First-principles data

## reaction Ru(cyclo[CH2CHCHCHCHCH])* → Ru* + cyclo[CH2CHCHCHCHCH]* on Ru(0001) precovered with 9.8 O per nm², 1.02 nm² cell
optB88-vdW//rev-vdW-DF2 results
remark: this method puts whole depositions too far uphill; the layer rearranges into a higher form than its reference, and a lower one may exist; an adsorbed state may be short-lived
reaction energy at infinite separation of the adsorbed species: 0.97 eV

## clean tungsten (110) surface, reaction MoCl5 → MoCl4* + Cl* at a full inhibitor layer of pyridine (bound by pyridine → C5H4N* + ½ H2; 4.7 per nm²), 1.48 nm² cell
r²SCAN+rVV10 results
remark: not checked against measurements; the inhibitors move aside, over an unknown barrier
reaction energy to the adsorbed products, relative to the separated reactants: -1.86 eV

## the reaction cyclo[C(CCHO)CCHCHCH]* → cyclo[C(CCH)CCHCHCH]* + O* on Rh(211)
rev-vdW-DF2 results
remark: not checked against measurements
reaction energy at infinite separation of the adsorbed species: -0.21 eV

## alpha-cristobalite SiO$_{2}$ (101) surface, single silanol coverage 4.9 /nm², reaction O-SiH2(NEt2)* + H → O-SiH2* + HNEt2 (ligand's removal by a hydrogen atom; following O-H* + SiH2(NEt2)2 → O-SiH2(NEt2)* + HNEt2; the grafted Si is bonded to one O of the surface), 1.63 nm² cell
ωB97M-V//r²SCAN+rVV10 results
remark: not checked against measurements
reaction energy with both reactants and products at infinite separation: 0.45 eV

## clean molybdenum (110) surface, reaction OctPO3H2 → C8H18O3P* + H* (by C-H scission; OctPO3H2 = octylphosphonic acid), 1.54 nm² cell
optB88-vdW//r²SCAN+rVV10 results
remark: not checked against measurements
reaction energy to the adsorbed products, relative to the separated reactants: -2.57 eV

## transfer of the cyclic CCHCHCHCH ligand from adsorbed Ir(cyclo[CCHCHCHCH])(CO)$_{2}$ to the Ir(111) surface, giving Ir(CO)$_{2}$* and cyclo[CCHCHCHCH]*
RPBE//rev-vdW-DF2 results
remark: this method puts whole depositions too far uphill
reaction energy at infinite separation of the adsorbed species: 0.53 eV

## *SiClF$_{3}$ → *SiClF$_{2}$ + *F on t-WSi$_{2}$(112) (tetragonal phase, Si-terminated)
rev-vdW-DF2 results
remark: not checked against measurements
reaction energy at infinite separation of the adsorbed species: -1.11 eV

## NiAl(110) surface carrying 6.5 Cl atoms per nm² on its terrace, etch step *AlCl2 + *Cl → AlCl3(g) (the Al is an adatom, and takes Cl from the terrace), 0.92 nm² cell
RPBE//r²SCAN+rVV10 results
remark: not checked against measurements; another form of the site takes a further ligand with no barrier
reaction energy to the separated products: 0.00 eV
E$_{rxn}$ to the adsorbed product state: -0.16 eV
reaction energy with the product kept adsorbed in its lowest-energy geometry found: -0.60 eV